Calculated properties

With HSE, we obtain for TaMnPt2 (I4/mmm) a net magnetic moment of 0.84 μB per atom.
Calculations on the (1 1 0) surface of tetragonal Ti5Co4Cu (P4/mmm) (8.3 Å film) with DFT-LDA yield a net magnetic moment of 0.00 μB per atom.
With HSE, we obtain for a (110) film of RhNiAl2 (about 12 Å thick, with Co for the outermost Al) a net magnetic moment of 0.60 μB per atom.
Calculations on the (11-20) surface of rhombohedral Tl2MnSnCl6 (R-3) (3.7 Å film) with HSE (remark: not the ground state) yield a net magnetic moment of 0.50 μB per atom.